Simulation summary

- InGaZnO4 in a low-density amorphous state at 5.24 g/cm³, O atom (bonded to 1 Ga and 2 Zn at 1.79 to 1.96 Å), defect-free, quenched sample 1: DFT (r2SCAN) (remark: such values missed their lab check; a learned potential made the glass; the sign means little, as η is near 1) ¹⁷O quadrupolar coupling constant C_Q 4.73 MHz, η_Q 0.99
- amorphous In-Ga-Zn-O (In:Ga:Zn = 2:1:1), O atom (bonded to 1 In, 1 Ga and 1 Zn; 2.92 Å from the defect) at interstitial H (charge +1; as a hydroxyl; nearest metals In at 2.6 Å, Ga at 2.6 Å, In at 2.6 Å, Ga at 2.6 Å and In at 2.9 Å): DFT (r2SCAN) (remark: such values missed their lab check; a learned potential made the glass; includes a lasting rearrangement of the glass) ¹⁷O quadrupolar coupling constant C_Q 6.12 MHz, η_Q 0.55